Simulation summary

compound, space group, case, method, remark, quadrupole coupling eQVzz/h of ⁸⁷Sr [MHz], net spin on the atom (in its Voronoi cell) [electrons]
tetragonal TiSrO3, "I4/mcm, tetragonal", "rhenium atom occupying a titanium lattice site, charge +2, spin 1/2, about C1 symmetry, nucleus: Sr with 12 O at 2.64 to 2.94 Å, 3.43 Å from the atom with the most spin", r2SCAN on HSE06 geometries, some of the distortion may be the host's own, 9.38, 0.001